DFT-r2SCAN gives an O atom (bonded to 2 In, 1 Ga and 1 Zn; 3.73 Å from the defect) at interstitial H (charge -1; as H on metal; nearest metals In at 1.8 Å, In at 2.0 Å, Ga at 2.1 Å, In at 2.6 Å and In at 3.5 Å) in amorphous oxide with a metal composition of In:Ga:Zn = 4:2:3 (remark: such values missed their lab check; a learned potential made the glass; usually not the lowest form at this charge) a ¹⁷O NMR quadrupolar coupling parameter C_Q of 2.60 MHz and an EFG asymmetry parameter η of 0.31.

HSE06 on r2SCAN geometries gives an O atom (bonded to 3 In at 2.09 to 2.16 Å) in low-density a-InGaZnO4 (ρ = 5.24 g/cm³) (no defects, quench #8) (remark: such values missed their lab check; a learned potential made the glass) a ¹⁷O NMR quadrupolar coupling parameter C_Q of 5.07 MHz.

HSE06 on r2SCAN geometries predicts that an O atom (bonded to 3 In and 1 Zn; 3.19 Å from the defect) at an O vacancy (charge 0; the missing O was bonded to 3 In; nearest metals In at 2.0 Å, In at 2.1 Å, In at 2.3 Å, In at 2.9 Å and Zn at 3.2 Å) in amorphous oxide with a metal composition of In:Ga:Zn = 10:1:1 (remark: such values missed their lab check; a learned potential made the glass; it may ionize in a larger cell) has a ¹⁷O NMR quadrupolar coupling parameter C_Q of 1.71 MHz.

LAK on r2SCAN geometries predicts that an O atom (bonded to 2 In and 1 Ga at 1.83 to 2.18 Å) in amorphous oxide with a metal composition of In:Ga:Zn = 3:1:1 (no defects, quench #2) (remark: such values missed their lab check; a learned potential made the glass) has a ¹⁷O NMR quadrupolar coupling parameter C_Q of 3.48 MHz.

LAK on r2SCAN geometries predicts that an O atom (of a hydroxyl; neighbours In at 2.20 Å (which has 6 O), In at 2.20 Å (4 O), In at 2.25 Å (6 O); H at 0.999 Å; 1.0 Å from the defect) at an O vacancy holding two H (charge +2; as one H on metal and a hydroxyl; the missing O was bonded to 2 In, 1 Ga and 1 Zn; nearest metals In at 2.0 Å, In at 2.2 Å, Ga at 2.2 Å, Zn at 2.9 Å and Ga at 3.4 Å) in amorphous In-Ga-Zn oxide (In:Ga:Zn = 3:1:2) (remark: such values missed their lab check; a learned potential made the glass) has a ¹⁷O NMR quadrupolar coupling parameter C_Q of -4.77 MHz and an EFG asymmetry parameter η of 0.46.

LAK on r2SCAN geometries gives an O atom (bonded to 3 In; 2.86 Å from the defect) at an O vacancy (charge +2; the missing O was bonded to 2 In and 1 Ga; nearest metals In at 2.2 Å, Ga at 2.3 Å, In at 2.6 Å, In at 3.0 Å and Ga at 3.4 Å) in amorphous oxide with a metal composition of In:Ga:Zn = 3:2:1 (remark: such values missed their lab check; a learned potential made the glass) a ¹⁷O NMR quadrupolar coupling parameter C_Q of 4.86 MHz.

LAK on r2SCAN geometries gives an O atom (bonded to 3 In; 3.18 Å from the defect) at interstitial H (charge -1; as H on metal; nearest metals In at 1.7 Å, In at 2.0 Å, In at 3.0 Å, In at 3.1 Å and In at 3.1 Å) in In2O3 (amorphous) (remark: such values missed their lab check; a learned potential made the glass; usually not the lowest form at this charge; includes a lasting rearrangement of the glass) a ¹⁷O NMR quadrupolar coupling parameter C_Q of 5.53 MHz.

DFT-r2SCAN predicts that an O atom (bonded to 2 In and 2 Zn; 2.88 Å from the defect) at interstitial H (charge -1; as a hydroxyl; nearest metals Zn at 2.5 Å, In at 2.7 Å, Zn at 2.7 Å, In at 3.0 Å and Ga at 3.1 Å) in amorphous In-Ga-Zn oxide (In:Ga:Zn = 2:2:1) (remark: such values missed their lab check; a learned potential made the glass; metals trap two of the electrons, and in HSE06 such forms are almost never as stable as charge +1) has a ¹⁷O NMR quadrupolar coupling parameter C_Q of 2.57 MHz and an EFG asymmetry parameter η of 0.63.